Ca2MgPAs (Cmc21)
functional: vdW-DF
calculated Eg: 1.50 eV

MgNb2S4 (magnesium niobium sulfide) (Pnnm, No. 58)
functional: LDA
remark: doubtful: it includes the strain energy of another functional's geometry
formation enthalpy: -1.43 eV per atom

intermetallic La8Au6LiCu (Fmm2, No. 42)
functional: WC
remark: doubtful: it includes the strain energy of another functional's geometry
excess enthalpy over a mechanical mixture of Pmm2 La4Au3Cu and Pmm2 La4Au3Li: -0.464 meV atom⁻¹

LiNbO2 (lithium niobium oxide) (R3m, No. 160), Ti on the Nb site (Ti_Nb), 1/13 substitution
functional: r²SCAN
unit-cell edge length a: 2.896 Å
unit-cell parameter c: 15.84 Å
average distance from the impurity site to the 6 nearest atoms: 2.098 Å
change in cell volume per atom: -0.375 %

intermetallic IrNiCu2Al4 (Cmm2, No. 35), neutral Ir on the Ni site (Ir_Ni), 32 atoms/cell
functional: MS-PBEl
DOS near EF (about ±0.4 eV): 0.240 states/eV per atom

CaSi2 (I41/amd)
functional: r²SCAN
DOS near EF (about ±0.4 eV): 0.265 states/eV per atom

MgHf2C (P63/mmc), Cd substituting for Mg, 1 in 8
functional: r²SCAN
DOS near EF (about ±0.4 eV): 0.575 states/eV per atom

CaTiF6 (calcium titanium fluoride) (Fm-3m, No. 225), (001) slab, 8.2-Å-thick slab
functional: HSE06
calculated minimum direct band gap: 7.114 eV

Pd5S2 (P-1), neutral S vacancy, 28-atom cell
functional: r²SCAN
DOS near EF (about ±0.4 eV): 0.580 states/eV per atom

Hf2NbVN4 (hafnium niobium vanadium nitride) (Cm, No. 8)
functional: SevenNet-l3i5 (machine-learned potential)
lowest ω_opt(Γ) (< 0 if imaginary): 103.5 cm^-1

Zr2Ir3PtSi4 (P-4m2), neutral Pt-on-Ir antisite (5-fold site), 30-atom cell, from the pure elements
functional: r²SCAN
E_form: -0.07 eV

intermetallic Pt2NiCu3(001) surface (I41/amd, No. 141), 11.0-Å-thick slab
functional: r²SCAN
DOS near EF (about ±0.2 eV): 0.963 states/eV per atom

AlGaBi2O8 (aluminum gallium bismuth oxide) (Immm, No. 71)
functional: r²SCAN
incompressibility: 186 GPa

intermetallic Nb6Zr2VCr3 (Cmmm, No. 65)
functional: SOGGA11
DOS near EF (about ±0.4 eV): 1.236 states/eV per atom

InSnSb (P63mc), (11-20) surface, 4.2 Å film
functional: PBEsol
remark: doubtful
DOS near EF (about ±0.2 eV): 0.447 states/eV per atom

Mg2Hf2SbAs (Cmcm, No. 63)
functional: r²SCAN
mean bond length at the As site for 9-fold coordination: 2.935 Å